Calculated properties

* Ti (Fm-3m): DFT (PBE) (remark: doubtful: it includes the strain energy of another functional's geometry) energy relative to the hcp structure 57.62 meV/atom